DFT results

diamond-cubic Ge in Fd-3m, vacancy of Ge next to a vacancy of Ge, at the measured lattice, charge -3, spin 1/2, about C1 symmetry, nucleus: Ge with 4 Ge at 2.45 to 2.52 Å, 2.52 Å from the atom with the most spin by DD-PBE0 on HSE06 geometries (remark: probably depends on the cell's size; sensitive to the k-mesh; rough, as it's sensitive to the k-mesh; the isotropic part lacks core polarization) → isotropic component of the germanium-73 hyperfine tensor -14.1 MHz, ⁷³Ge axial hyperfine parameter b (defined by A∥ = a + 2b) -1.64 MHz
zinc-blende Si$_{0.5}$Ge$_{0.5}$, Cu interstitial, an ordered alloy, charge 0, spin 1/2, about Td symmetry, nucleus: Ge with 4 Si at 2.40 to 2.43 Å and 1 Cu at 2.80 Å, 2.8 Å from the atom with the most spin, mean of 6 alike by PBEsol on HSE06 geometries (remark: probably depends on the cell's size; the isotropic part lacks core polarization) → isotropic component of the germanium-73 hyperfine tensor -11.3 MHz, ⁷³Ge axial hyperfine parameter b (defined by A∥ = a + 2b) 0.00 MHz
rutile germanium(IV) oxide, substitutional N impurity at the O site, charge 0, spin 1/2, about C2v symmetry, nucleus: Ge with 5 O at 1.86 to 1.92 Å and 1 N at 1.91 Å, 1.91 Å from the atom with the most spin, mean of 2 alike by PBEsol on HSE06 geometries (remark: the isotropic part lacks core polarization) → isotropic component of the germanium-73 hyperfine tensor 17.9 MHz, ⁷³Ge axial hyperfine parameter b (defined by A∥ = a + 2b) 0.37 MHz